Q: What does DFT (LDA) give for CdHgMgS₃ (P3m1)?
A: The average electron effective mass is 0.10 m0.